DFT results

With r2SCAN, we obtain for CuLi4O6Te [#12] a calculated minimum direct band gap of 1.86 eV.

With HSE06, we obtain for CdHfLi2S4 [#31] a calculated minimum direct band gap of 3.94 eV, a crystallographic density D_x of 3.88 g/cm3 and a decomposition energy (negative if stable) of 101 meV atom⁻¹.

With HSE06, we obtain for AgCu2Na3O6 [#47] a calculated minimum direct band gap of 2.03 eV.

With HSE06, we obtain for AlBa2NdO5 [#4] (remark: 4f levels left out) a calculated minimum direct band gap of 5.31 eV.

With HSE06, we obtain for CaN2Ti [#13] a calculated minimum direct band gap of 2.04 eV.

With HSE06, we obtain for AcSI [R-3m] a calculated minimum direct band gap of 4.23 eV.

Calculations on Cs2F6KMo [#225] with HSE06 yield a calculated minimum direct band gap of 4.45 eV.

In experiments on Tl2WO4 (hexagonal), the density is 7.854 g/cm³. Calculations on Tl2WO4 [I4/mmm] with HSE06 yield a calculated minimum direct band gap of 1.52 eV, a crystallographic density D_x of 8.96 g/cm3 and a decomposition energy (negative if stable) of 123 meV atom⁻¹.

Calculations on I2Te2Zn3 [#42] with HSE06 yield a calculated minimum direct band gap of 2.59 eV.

Calculations on Li2MnSe2 [Fdd2] with HSE06 yield a calculated minimum direct band gap of 3.79 eV.

Calculations on IrTe6Br3 [R-3c] with HSE06 yield a calculated minimum direct band gap of 1.81 eV.

Calculations on CaO6Sr2Te [#12] with r2SCAN yield a calculated minimum direct band gap of 4.43 eV.

With HSE06, we obtain for As4BGe3Rh [#1] a calculated minimum direct band gap of 1.27 eV.

Calculations on BCu2GaSe4 [#82] with HSE06 yield a calculated minimum direct band gap of 2.11 eV.

Calculations on BeC2CaO6 [#72] with HSE06 yield a calculated minimum direct band gap of 6.99 eV, a crystallographic density D_x of 2.68 g/cm3 and a decomposition energy (negative if stable) of 25 meV atom⁻¹.

With HSE06, we obtain for AgAl2Cl7 [P2/c] a calculated minimum direct band gap of 5.41 eV.

As measured, SnO2 (tetragonal, P42/mnm) has a band gap of 3.6 eV. Calculations on SnO2 [P-3m1] with r2SCAN+rVV10 yield a calculated minimum direct band gap of 2.58 eV.

With HSE06, we obtain for Cl3Pd [#151] a calculated minimum direct band gap of 1.49 eV.

With r2SCAN, we obtain for CuF7InNa2 [#74] a calculated minimum direct band gap of 1.02 eV.

With HSEsol, we obtain for Na3PSe4 [#215] a calculated minimum direct band gap of 3.63 eV, a crystallographic density D_x of 1.95 g/cm3 and a decomposition energy (negative if stable) of 48 meV atom⁻¹.

Calculations on Cl2F5Fe2Rb [#127] with HSE06 yield a calculated minimum direct band gap of 3.99 eV.

Calculations on Ag4S4Zr [#215] with HSEsol yield a calculated minimum direct band gap of 2.49 eV, a crystallographic density D_x of 5.88 g/cm3 and a decomposition energy (negative if stable) of 241 meV atom⁻¹.

With HSE06, we obtain for Tl2Cd3Se4 [P-3m1] a calculated minimum direct band gap of 1.08 eV.

With r2SCAN, we obtain for BaCu4S3 [#123] a calculated minimum direct band gap of 0.37 eV.